First-principles data

Calculations on CdSb2 (Pna21) with DFT-r2SCAN (remark: without LO-TO splitting) yield a maximum zone-center phonon frequency (no LO-TO splitting) of 181 cm^-1.
Calculations on C2Na2Pd (P-3m1) with DFT-r2SCAN yield an atomic volume of 17.8 Å^3/atom.
With optB88-vdW, we obtain for zinc-blende aluminum arsenide (F-43m) (+1.5% [110] uniaxial strain) a strain energy Es of 1.669 meV/atom and a longitudinal stress in uniaxial tension (+) or compression (−) of 1.536 GPa.
With PBEsol on HSE06 bands + SOC, we obtain for GeSiC2 (P-4m2) (+1% biaxial strain in the (001) plane) an electron drift mobility at 300 K, perpendicular to the strain plane of 1993 cm2/V·s.
With PET-OMat-S (machine-learned potential), we obtain for Mg3Se2Te2Zn (R3m) an E_f of -0.94 eV/atom.
With AM05, we obtain for CdCN2 (cadmium cyanamide) (R-3m) a DOS near EF (about ±0.2 eV) of 0.252 states/eV per atom and an average Fermi velocity of 3.839 10⁵ m/s.
Calculations on Zn2TiO4 (zinc orthotitanate) (Pbam) (in the Zn2HfO4 lattice) with DSH yield a calculated minimum direct energy gap of 4.765 eV. When unstrained Zn2TiO4 (cubic inverse spinel, Fd-3m) is measured, the optical gap is 3.56 eV (direct Tauc plot, phase assigned within multiphase powder, diffuse reflectance Tauc plot).
Calculations on C4GeSi3 (P-4m2) (-1.5% [001] uniaxial strain) with HISS yield a calculated energy gap of 2.77 eV.
With DFT-r2SCAN, we obtain for Hg4Zn3Se2Te5 (R3m) (+2.4% biaxial strain in the (11-20) plane) (remark: without LO-TO splitting) a maximum zone-center phonon frequency (no LO-TO splitting) of 203 cm^-1.
With MACE-MPA-0 (machine-learned potential), we obtain for SiTaTi (Cmcm) an E_f of -0.52 eV/atom.
Calculations on Ba2IrO6Pd (Fm-3m) with HISS (remark: not the ground state) yield a magnetic moment of 0.50 Bohr magnetons per atom.
With DFT-PBEsol, we obtain for CsK3S2 (P-4m2) a static dielectric constant ε0 of 6.9.